Computed values

harmonic transition-state theory on RPBE//rev-vdW-DF2 predicts that the reaction H2O* → OH* + H* on Ru(10-15) precovered with 1.2 dmbd per nm² (1.69 nm² cell, dmbd: 2,3-dimethylbutadiene) (remark: any barrier to entering the layer is left out) has a log10 of the reaction probability per collision from the gas (300 °C, if the layer doesn't block it) of -4.2.